Calculated properties

We ran PBE on rhombohedral BiIn₃O₆ (#146) (+3% uniaxial strain along [11-20], other dimensions held) and found that its energy relative to the unstrained structure is 8.122 meV/atom and its uniaxial stress σ (positive in tension) is 6.387 GPa. When AgLiS (Cmcm) (-1% biaxial strain in the (010) plane) is calculated with PBE+D3(BJ), the energy relative to the unstrained structure is 0.553 meV/atom and the average in-plane normal stress (+ tensile, − compressive) is -0.458 GPa. When monoclinic Sb₂As₂Se₃Te₃ (#6) (-1.2% uniaxial strain along [100]) is calculated with PET-OMAD-S+D3(BJ) (machine-learned potential), the energy relative to the unstrained structure is 0.418 meV/atom and the uniaxial stress σ (positive in tension) is -0.441 GPa. We ran PET-OMat-S (machine-learned potential) on Co3Ag (Pmmm) (+3% biaxial strain in the (001) plane, other dimensions held) and found that its energy relative to the unstrained structure is 23.86 meV/atom and its average in-plane normal stress (+ tensile, − compressive) is 9.373 GPa. We ran BLYP on orthorhombic ordered Hf₀.₅Zr₀.₅O₂ (#59) (+3% uniaxial strain along [010], other dimensions held) and found that its energy relative to the unstrained structure is 9.557 meV/atom and its uniaxial stress σ (positive in tension) is 8.761 GPa. We ran PBE on FeTeSe (Pmn21) (+2% biaxial strain in the (001) plane) (remark: doubtful) and found that its energy relative to the unstrained structure is 11.21 meV/atom. We ran SevenNet-l3i5+D3(BJ) (machine-learned potential) on trigonal ordered WS₁.₅Te₀.₅ (#156) (-3.6% uniaxial strain along [1-100], other dimensions held) and found that its energy relative to the unstrained structure is 12.43 meV/atom and its uniaxial stress σ (positive in tension) is -6.021 GPa. We ran rev-vdW-DF2 on trigonal Ge₂Au₂Te₅ (#164) (-2.4% uniaxial strain along [1-100]) and found that its energy relative to the unstrained structure is 2.836 meV/atom and its uniaxial stress σ (positive in tension) is -1.464 GPa.